HSE06@PBE predicts that CdZnTe₂ (cadmium zinc telluride) (R3m) (-4.5% (0001) biaxial strain) has a calculated smallest direct gap of 1.450 eV.
optB88-vdW gives AlNbTe₄ (aluminum niobium telluride) (I222) a calculated smallest direct gap of 0.572 eV.
HSE06@PBE gives K₂Pb₂Se₅ (potassium lead selenide) (C2/c) a calculated smallest direct gap of 1.826 eV.
GGA-PBE predicts that Sc₂GaN₃ (scandium gallium nitride) (P3̄m1) has a calculated smallest direct gap of 2.048 eV.
AM05 predicts that Cs₂NaAlF₆ (cesium sodium aluminum fluoride) (Fm3̄m) (fixed Cs₂NaFeF₆ cell) has a calculated smallest direct gap of 7.362 eV.
r²SCAN gives Bi₄F₃N₃ (C2/m) (remark: doubtful: the gap is so narrow that the bands may be crossed or inverted) a calculated smallest direct gap of 0.799 eV.
SCAN predicts that LaBiSc2O6 (R32) (at 7.5 GPa) has a calculated smallest direct gap of 2.062 eV.
GGA-PBEsol gives a 2D sheet of Sb₂SeTe₂ (+1% uniaxial strain along the shortest lattice vector, other dimensions fixed) a calculated smallest direct gap of 0.814 eV.